DFT results

Formula	Symmetry	Case	Functional	Result
Mo2WZrN4	P2/m, #10	+2% (010) biaxial strain	PBE	density of states within about 0.2 eV of the Fermi level 0.476 states/eV per atom; energy relative to the unstrained cell 17.11 meV/atom; mean in-plane stress, positive in tension 12.25 GPa
tantalum(IV) sulfide	-	two-dimensional (2D) nanosheet, biaxial in-plane strain ε = +1.6%	LDA	density of states within about 0.2 eV of the Fermi level 0.520 states/eV per atom; energy relative to the unstrained cell 5.963 meV/atom; mean in-plane stress, positive in tension 1.883 N/m